DFT results

| Crystal | Symmetry | Functional | Remark | E_form [eV/atom] |
|---|---|---|---|---|
| WMn₂Si | Fm-3m, cubic | WC | doubtful: it includes the strain energy of another functional's geometry | -0.3 |